Simulation summary

Task: estimate the r²SCAN molecular dynamics result for the recoil ejection of MoCl from the surface of initially bare Mo(110), then modified (added Cl: 1.2 per nm²) (kick along the outward normal to the group MoCl as a whole with ligands that it shared with its neighbours, which has 10 Mo-Mo and 2 Cl-Mo bonds to the surface and whose Mo lies 1.92 Å below the highest atom, 0.84 nm² cell at 0 K, one trajectory after a recoil of 9.083 eV).
Answer: strongest force attracting the MoCl species back towards the surface 3.17 eV/Å, MoCl displacement along the outward normal at peak force 0.90 Å, polar emission angle of MoCl on clearing the surface 14 degrees, parallel kinetic energy E∥ of MoCl on clearing the surface 0.01 eV, internal (rotational + vibrational) kinetic energy of the ejected MoCl as it comes clear 0.47 eV and total kinetic energy of the slab atoms at the moment the MoCl comes clear 0.27 eV